Computed values

Within PBEsol, Pd3Se4 (Fd-3m) is found to have a mean density of states in a window of roughly ±0.4 eV centred on E_F of 0.511 states/eV per atom, an isotropic shear modulus μ (Hill approximation) of 15.19 GPa, a Young's modulus E in the Hill approximation of 43.45 GPa, a second-order elastic constant C11 of 121.0 GPa, a second-order elastic constant C12 of 94.44 GPa and a second-order elastic constant C44 of 16.63 GPa.
Within r2SCAN, InMn₂Rh₃ (P4/mmm, tetragonal) is found to have a D_calc of 9.941 g/cm^3, an average nearest-neighbor distance ⟨d_NN⟩ of 2.664 angstrom, an a-axis lattice constant of 3.095 angstrom, a unit-cell parameter c of 9.303 angstrom and an avg. NN distance at the In site (14 neighbors) of 2.912 angstrom.
Mg₂ScPd₃ (P4/mmm, tetragonal) was studied in r2SCAN, where its ΔH_f equals -0.81 eV/atom.
Within LDA, WRh₂Al (P4/mmm, tetragonal) is found to have a V/N of 13.5 A^3/atom.